First-principles data

[HSE] Mg2SiO4 in Fd-3m, Ir substituting for Si, 1 in 4 (remark: doubtful: it includes the strain energy of another functional's geometry): substitution energy = 9.79 eV
[r²SCAN+rVV10] Mg2Ge in P31m, Zn substituting for Mg (4-fold site), 1 in 18 (remark: doubtful: it includes the strain energy of another functional's geometry): substitution energy = 0.41 eV
[SevenNet-l3i5+D3(BJ) (machine-learned potential)] Sr2CuO2Cl in R-3m, N substituting for O, 1 in 8: substitution energy = 4.33 eV
[r²SCAN] RuZr4N2 in Cmcm, No. 63, Hf substituting for Zr (HfZr) (next to 2 N and 2 Ru), 1 out of 16: substitution energy = -0.01 eV